Calculated properties

Calculations on the (11-20) surface of PdGaO2 (R-3m) (13.2 Å film) with r2SCAN meta-GGA yield a mean nearest-neighbor separation of 1.951 angstrom, a z_max − z_min of the slab's atomic positions of 11.80 angstrom and a closest atom–atom distance of 1.829 angstrom.
Calculations on TaMo2CN2 (P-6m2) with DFT (PBEsol) yield an electronic density of states near the Fermi level (within about 0.2 eV) of 0.319 states/eV per atom, a modulus of rigidity (Hill average) of 245.9 GPa, a VRH-averaged elastic modulus E of 604.5 GPa, a C11 of 682.7 GPa, a C12 of 195.8 GPa and a C13 of 187.3 GPa.
With DFT (PBEsol), we obtain for the (110) facet of Sc5Co4Sn (P4/mmm) (8.7-Å-thick slab) a surface energy of 1.62 J/m².
Calculations on a nanosheet of 2H-tungsten(IV) telluride (3 monolayers) with r2SCAN+rVV10 yield a mean nearest-neighbor separation of 2.726 angstrom, an out-of-plane distance between the outermost atoms of 17.83 angstrom and a mean layer spacing of 7.114 angstrom.
With DFT-LDA, we obtain for the (001) facet of BeP2 (beryllium diphosphide) (P41212) (12.7-Å-thick slab) a conduction band minimum below the vacuum level of 4.36 eV.
Calculations on W2Ru2CuNi3 (Fmmm) with HSE06 hybrid DFT yield a V/N of 12.6 A^3/atom.
With rVV10, we obtain for a Sb_Ta center in 2H-tantalum(IV) selenide (1 in every 8 substituted) (remark: doubtful: the cells may differ in a second way, such as a distortion that only some of them made, so their differences needn't come from the stated change) an electronic density of states near the Fermi level (within about 0.4 eV) of 0.605 states/eV per atom.
Calculations on the (001) surface of YAl (Cmcm) (6.6 Å film) with DFT-LDA (remark: doubtful: it includes the strain energy of another functional's geometry) yield a surface energy of 1.31 J/m².
Calculations on an In_Mg center in SrCa2MgAu4 (R-3m) (1 in every 4 substituted) with AM05 yield an electronic density of states near the Fermi level (within about 0.4 eV) of 0.493 states/eV per atom.
With WC, we obtain for the (11-20) facet of MgHgS2 (R-3m) (3.9-Å-thick slab) a conduction band minimum below the vacuum level of 3.39 eV.
Calculations on BaGaGeSb3 (P21/m) with PET-OMat-S (machine-learned potential) yield a bulk elastic modulus of 28 GPa.
Calculations on the (311) facet of L12 Pd3Sn (Pm-3m) (4.8-Å-thick slab) with r2SCAN meta-GGA yield a surface energy of 1.44 J/m².
Calculations on a Ta_Ti center in ZrTiSe4 (P2/m) (1 in every 4 substituted) with HSE12s yield an electronic density of states near the Fermi level (within about 0.4 eV) of 0.234 states/eV per atom.
Calculations on a Cd_In center in Ta3In (Pm-3n) (1 in every 8 substituted) with SG4 yield a substitutional energy of 0.70 eV.
With PBEsol+DMFT, we obtain for Sb substituting for In in Ni3In (Pm-3m) (1 in 8) a long-time d-shell moment in the paramagnet (maximum over sites) of 0.182 μB and a maximum instantaneous local moment of a d shell of 0.998 μB.
Calculations on the (010) facet of LiCaGaN2 (P21/c) (3.4-Å-thick slab) with DFT (PBEsol) yield a calculated direct band gap of 1.633 eV.